Calculated properties

Q: What does DFT-r2SCAN give for the (010) surface of Au4Cu5Zn in C2/m (7.7 Å film)?
A: The γ_surf is 1.34 J/m2.